Calculated properties

Cs1 O9 W3 (No. 191) (-1% [0001] uniaxial strain) was studied in GGA-PBEsol, where its unit-cell parameter a equals 7.429 Å, its unit-cell parameter c equals 3.788 Å, its ρ equals 7.597 g/cm^3, its average nearest-neighbor distance equals 2.016 Å, its shortest Cs–neighbor distance in the first coordination shell equals 3.320 Å and its largest Cs–ligand distance in the first coordination shell equals 4.170 Å.
Within SevenNet-l3i5+D3(BJ) (machine-learned potential), Ga1 In1 O3 (No. 8) (sheared by +0.75% between the [010] and [100] axes) is found to have a strain energy per atom of 0.067 meV/atom and a σ_shear of 0.240 GPa.